{"compound": "Cu2S3TeV", "space_group": "Cm, #8", "system": "(001) in-plane biaxial strain of +0.75%", "method": "r2SCAN+D3(BJ)", "calculated band gap [eV]": 0.00}
{"compound": "Al3InN4", "space_group": "R3m, #160", "method": "DD-r2SCANH", "calculated band gap [eV]": 3.02}
{"compound": "As2PdRb2", "space_group": "Cmcm, #63", "method": "DFT-r2SCAN", "calculated band gap [eV]": 1.07}
{"compound": "Al2Ga3InSb6", "space_group": "Pmm2, #25", "method": "WC", "remark": "doubtful: the gap is so narrow that the bands may be crossed or inverted", "calculated band gap [eV]": 0.14}
{"compound": "Cl6MnNa2Sn", "space_group": "R3, #146", "system": "in the unit cell of Na2MnSnBr6", "method": "rSCAN", "calculated band gap [eV]": 3.22}
{"compound": "Al2NiRh", "space_group": "Cmmm, #65", "method": "DFT-r2SCAN", "calculated band gap [eV]": 0.00}
{"compound": "Pb4Se5Sn", "space_group": "C2/m, #12", "method": "PBE0-1/3+SOC", "remark": "doubtful: differences from other cells or methods may come from unequal k-meshes, smearings or other settings", "calculated band gap [eV]": 0.67}
{"compound": "Cl6FrRbTi", "space_group": "F-43m, #216", "method": "optB86b-vdW", "calculated band gap [eV]": 2.18}
{"compound": "rocksalt NTi", "space_group": "Fm-3m, #225", "system": "(001) in-plane biaxial strain of +1.5%", "observed": "unstrained NTi (rock-salt (B1), Fm-3m): band gap = 0 eV (a metal, no gap)", "method": "DFT-HSE06", "calculated band gap [eV]": 0.00}
{"compound": "Al2Ni", "space_group": "P-3m1, #164", "method": "HSEsol", "calculated band gap [eV]": 0.00}
{"compound": "CdHgTe4Zn2", "space_group": "Cm, #8", "system": "uniaxial [100] strain of +2%", "method": "DFT-HSE06", "calculated band gap [eV]": 1.16}
{"compound": "BGaInP3", "space_group": "Cm, #8", "method": "r2SCAN+rVV10", "calculated band gap [eV]": 0.73}
{"compound": "BaPdInAl", "space_group": "R3m", "method": "rMS-RPBEl", "calculated band gap [eV]": 0.00}
{"compound": "C4Hf3W", "space_group": "Pm-3m, #221", "method": "DFT-r2SCAN", "calculated band gap [eV]": 0.00}
{"compound": "CaIr2Zr", "space_group": "P4/mmm, #123", "method": "AM05", "calculated band gap [eV]": 0.00}
{"compound": "Se2TeZn3", "space_group": "P3m1, #156", "method": "DFT-r2SCAN", "calculated band gap [eV]": 1.04}